Simulation summary

MoSe2, doped with 10^20.5 cm⁻³ Nb, grown at 1000 °C with anion share 0.5 and 10^−1.5 bar of hydrogen, annealed at 800 °C by VASP (PBEsol with hybrid band edges) → log10 of the hole concentration in cm⁻³ 20.50, thermal ionisation energy of the acceptor 0.147 eV, log₁₀ of the solubility C_sol in cm⁻³ 20.69, solute supersaturation Δμ -0.107 eV
AlReLi (space group P4/nmm) by r²SCAN → formation enthalpy -0.19 eV per atom
OsLi4H6 (space group R-3c) by r²SCAN → average volume per atom 8.9 Å³ per atom
Ni2ZrAl (space group Fm-3m) by GGA-PBE → total magnetic moment per atom 0.00 μB/atom